Computed values

PBEsol predicts that tetragonal Cs2ReFBr5 (No. 107) (remark: not the ground state) has an energy of formation of -1.39 eV per atom.

AM05 gives Na2Li2ZrSO3 (Cm) (remark: doubtful: it includes the strain energy of another functional's geometry) an energy of formation of -2.06 eV per atom.

r2SCAN predicts that trigonal PbRu2O6 (No. 162) has an energy of formation of -1.10 eV per atom.

r2SCAN predicts that Rb4SeTe (R-3m) has an energy of formation of -1.23 eV per atom.

MACE-MPA-0 (machine-learned potential) predicts that orthorhombic CoCuAl2 (No. 67) has an energy of formation of -0.39 eV per atom.

OFR2 gives orthorhombic Sc2SiGeO7 (No. 74) (remark: doubtful: it includes the strain energy of another functional's geometry) an energy of formation of -2.92 eV per atom.

TM predicts that orthorhombic BaSrIr4CuSb3 (No. 24) (remark: doubtful: it includes the strain energy of another functional's geometry) has an energy of formation of -0.37 eV per atom.

PBEsol gives BeZn3S2Se2 (R3m) an energy of formation of -0.77 eV per atom.

r²SCAN+rVV10 gives hexagonal TiCu3Al2 (No. 194) an energy of formation of -0.28 eV per atom.

HSE06 gives Ca2Mg5Y (I4/mmm) (remark: doubtful: it includes the strain energy of another functional's geometry) an energy of formation of -0.06 eV per atom.

r2SCAN predicts that ScHfZr2Ti4 (Amm2) has an energy of formation of 0.04 eV per atom.

LDA gives a sheet of TaV3Te8 (R-3m) (1 layer) (remark: doubtful: it includes the strain energy of another functional's geometry) an energy of formation of -0.17 eV per atom.

r²SCAN+rVV10 predicts that monoclinic W2Co2NiRh (No. 5) (remark: doubtful: it includes the strain energy of another functional's geometry) has an energy of formation of 0.09 eV per atom.

r²SCAN+rVV10 gives trigonal In2Al4P5As (No. 156) an energy of formation of -0.56 eV per atom.

PBEsol predicts that orthorhombic Mo3CAs (No. 63) has an energy of formation of -0.15 eV per atom.

MS1 gives rhombohedral CdZn4S2Te3 (No. 160) (remark: doubtful: it includes the strain energy of another functional's geometry) an energy of formation of -0.52 eV per atom.

PBEsol predicts that cubic CdO2 (No. 205) has an energy of formation of -0.60 eV per atom.

HSE06 gives LaCuZnGa2 (I-4m2) (remark: doubtful: it includes the strain energy of another functional's geometry) an energy of formation of -0.54 eV per atom.

WC gives trigonal Co2GaGe2 (No. 164) (remark: doubtful: it includes the strain energy of another functional's geometry) an energy of formation of -0.27 eV per atom.

MACE-MPA-0 (machine-learned potential) gives cubic TiTaNbRh (No. 216) an energy of formation of -0.35 eV per atom.

rev-vdW-DF2 gives monoclinic Al5InGa2Te2Se6 (No. 6) an energy of formation of -0.56 eV per atom.

MACE-MPA-0 (machine-learned potential) predicts that PdAgSn2 (P-3m1) has an energy of formation of -0.25 eV per atom.

vdW-DF-C09 gives rhombohedral TiCr3CuTe8 (No. 160) (remark: doubtful: it includes the strain energy of another functional's geometry) an energy of formation of -0.19 eV per atom.

r²SCAN+D3(BJ) gives Sc2S3 (C2/c) an energy of formation of -2.28 eV per atom. When Sc2S3 (Fddd) is measured, the formation enthalpy is -1171.5 kJ/mol (298 K).